First-principles data

* cubic Laves phase NbCr2, Ta_Nb, 25% Ta-doped: optB88-vdW (remark: doubtful) DOS within ~0.4 eV of E_F 1.002 states/eV per atom
* LiC6 (P6/mmm, No. 191), V_Li^{0}, 42-atom simulation cell: GFN1-xTB (tight binding) DOS within ~0.4 eV of E_F 0.182 states/eV per atom
* TaVC (P3m1, No. 156), B_C, 1 in every 9 substituted: r²SCAN DOS within ~0.4 eV of E_F 0.451 states/eV per atom
* LiIrGa2 (I4/mmm, No. 139), biaxially strained by +1.5% in the (001) plane: PBEsol DOS within ~0.4 eV of E_F 0.384 states/eV per atom
* Hf2CSn MAX phase, Y_Hf, 25% Y-doped: LDA DOS within ~0.4 eV of E_F 0.335 states/eV per atom
* PtCoO2 delafossite, Fe_Co, 1 in every 7 substituted: WC DOS within ~0.4 eV of E_F 0.364 states/eV per atom, electron spin polarization in an energy window around E_F -31.38 %, net magnetic moment of the simulation cell (spin only) 0.681 μB, highest spin moment of any atom 0.806 μB
* Hf2W2C3 (R-3m, No. 166): PBE DOS within ~0.4 eV of E_F 0.449 states/eV per atom
* Co2AlPb2 (P-3m1, No. 164): LDA DOS within ~0.4 eV of E_F 0.872 states/eV per atom
* Ti2AlN (P63/mmc, No. 194): PBE DOS within ~0.4 eV of E_F 0.456 states/eV per atom
* VZrTiN3 (P3m1, No. 156): PBEsol DOS within ~0.4 eV of E_F 0.518 states/eV per atom
* Ti3CrN4 (P4/mmm): r²SCAN DOS within ~0.4 eV of E_F 0.374 states/eV per atom, electron spin polarization in an energy window around E_F -0.28 %, highest spin moment of any atom 2.693 μB
* WMoB4 (P-6m2, No. 187), substitutional vanadium on the tungsten site, 25% V-doped: RPBE DOS within ~0.4 eV of E_F 0.310 states/eV per atom